KIBr2 [P63/mmc] was studied in SCAN, where its hole mass (harmonic mean over directions) equals 1.935 m_e.
L12 TaRh3 [Pm-3m] was studied in HSE06, where its formation energy equals -0.81 eV/atom.